First-principles data

(HF)(H2O)2 by counterpoise-corrected MP2/CBS with CCSD(T) correction for pairs -> relative many-body contribution to the interaction energy 17.5 %, minimum energy to detach one molecule from the cluster 44.5 kJ/mol
HfCoGa5 in #139 by r²SCAN -> density ρ 8.82 g/cm^3, energy relative to the most stable decomposition products 30 meV per atom, E_coh per atom 3.93 eV per atom, DOS at the Fermi level 0.30 per eV per atom
Pt2BeB2 in I4/mmm by GGA-PBE -> formation energy from the elements -0.18 eV per atom
TbNi12B6 in #166, (11-20) face, NM calculation by r²SCAN -> γ_surf 2.42 J m⁻²
phosphorus-doped ZnTe containing 11 mol% ZnSe, with a dopant concentration of 10^17.62 cm⁻³, grown at 1000 °C and anion share 0.27 by VASP (PBEsol) (remark: in holes, at the solubility limit) -> common logarithm of the doping limit per cubic centimetre 20.22
Pt3Ga/Os/Ir(111) under −2% strain at 150 °C by RPBE -> εd -2.78 eV, E_exch with layer 2 (minimum) 1.69 eV, energy of CO adsorption -0.826 eV
MgCoAs in #62 by GGA-PBEsol -> density ρ 6.12 g/cm^3, DOS at the Fermi level 0.65 per eV per atom
TlCuBeSe2 in I-4m2 by HSE -> calculated band gap 1.15 eV
LuZrSb in #129 by GGA-PBE -> calculated band gap 0.00 eV
PtZnSi in P4/nmm by r²SCAN -> density ρ 9.71 g/cm^3, energy relative to the most stable decomposition products 31 meV per atom, E_coh per atom 4.43 eV per atom, DOS at the Fermi level 0.34 per eV per atom
TlScS2 in #166 by r²SCAN+rVV10 -> formation energy from the elements -1.60 eV per atom
10^17.6 cm⁻³ Be-doped GaAs from growth at 600 °C and anion share 0.5 by HSE (33% exact exchange) defect and phase energies with PBEsol corrections in mass action -> μ − μ_sat -0.684 eV